Within HSE06, orthorhombic TiNb5 (Cmmm, #65) is found to have a calculated energy gap of 0.0 eV.
Within HSE06, trigonal MgZn5O6 (P3m1, #156) is found to have a calculated energy gap of 2.8 eV.